r²SCAN+rVV10 predicts that GeP (space group R3m) has a mean Bader basin volume (Ge) of 18.0 Å³ and a mean Bader basin volume (P) of 25.9 Å³.
r²SCAN+rVV10 predicts that Cs$_3$Au$_3$As$_2$ (space group R$\bar{3}$m) has a nearest neighbours (Au–As) of 2.49 Å, a nearest neighbours (Cs–As) of 3.56 Å and a nearest neighbours (Cs–Au) of 3.74 Å.
r2SCAN gives Rb$_2$BaAcF$_8$ (space group I$\bar{4}$m2) a mean Bader charge (Rb) of 0.91 e, a mean Bader charge (Ba) of 1.74 e, a mean Bader charge (Ac) of 2.48 e and a mean Bader charge (F) of -0.76 e.
r²SCAN+rVV10 gives Rb2AsBr5 (space group I4mm) a mean Bader basin volume (Rb) of 29.0 Å³, a mean Bader basin volume (As) of 18.8 Å³ and a mean Bader basin volume (Br) of 38.3 Å³.
r²SCAN+rVV10 predicts that YAgSe$_2$ (space group R$\bar{3}$m) has a mean Bader basin volume (Ag) of 33.1 Å³, a mean Bader basin volume (Y) of 15.1 Å³ and a mean Bader basin volume (Se) of 35.8 Å³.
r2SCAN predicts that Sr$_3$Ag$_8$ (space group Immm) has a states at the Fermi level of 0.36 per eV per atom.
r²SCAN+rVV10 shifted to the HSE06 gap predicts that CuGa$_6$Sb$_7$Te$_8$Cl$_{24}$ (space group P$\bar{1}$) has a calculated onset above band gap of 0.06 eV, an onset of direct absorption at 10 per μm of 2.32 eV, a direct absorption at 589 nm of 0.40 per μm and an efficiency of an ideal solar cell 0.5 μm thick by direct absorption of 18.6 %.
r²SCAN shifted to the HSE06 gap predicts that Li$_2$Ca$_2$P$_6$O$_{18}$·8H$_2$O (space group P$\bar{1}$) has a refractive index at 589 nm (at 27° from b) of 1.53, a refractive index at 589 nm (at 26° from c) of 1.53 and a refractive index at 589 nm (at 43° from a) of 1.54.
r2SCAN predicts that Pd$_2$SbO$_6$ (space group P4$_2$/mnm) has a states at the Fermi level of 0.20 per eV per atom.
r2SCAN gives Ba$_3$Cu$_3$Si$_2$ (space group R$\bar{3}$m) a nearest neighbours (Cu–Si) of 2.36 Å, a nearest neighbours (Ba–Si) of 3.35 Å and a nearest neighbours (Ba–Ba) of 3.50 Å.
r2SCAN predicts that Ca$_2$MgZn$_6$ (space group P$\bar{3}$m1) has an electrons per atom (filled shells, Zn 3d) of 10 and a band centre from the Fermi level (filled shells, Zn 3d) of -7.49 eV.
r2SCAN predicts that Fe3NiAl4 (space group P4/mmm) has a log moment slope with log volume of 0.96 and a hydrostatic bulk modulus of 142 GPa.
r2SCAN predicts that Sc$_2$Co$_2$Sn$_2$C (space group C2/m) has a mean Bader charge (Sc) of 1.59 e, a mean Bader charge (Co) of -0.20 e, a mean Bader charge (Sn) of -0.61 e and a mean Bader charge (C) of -1.56 e.
r2SCAN gives recoil-free γ-ray resonance absorption by ruthenium-99 in MgRu$_2$O$_6$ (space group P$\bar{3}$1m) an isomer shift against Ru metal (Ru) of 0.06 mm/s, a quadrupole coupling (Ru) of 0.10 mm/s, a field gradient Vzz (Ru) of 1.23 ×10²¹ V/m² and a field gradient's asymmetry (Ru) of 0.00.
r2SCAN predicts that YScIn (space group P6$_3$/mmc) has a volume of 26 Å³ per atom.
r²SCAN+rVV10 predicts that CuInTe$_2$ (space group I$\bar{4}$2d) has a field gradient Vzz (Cu) of 0.106 ×10²¹ V/m², a field gradient's asymmetry (Cu) of 0.00, a quadrupole coupling size (Cu) of 0.564 MHz, a highest NQR line (Cu) of 0.282 MHz, a field gradient Vzz (In) of 0.73 ×10²¹ V/m² and a field gradient's asymmetry (In) of 0.00.